1. rhombohedral KUF6 (R-3): DFT-r2SCAN largest spin moment on one atom 0.874 μB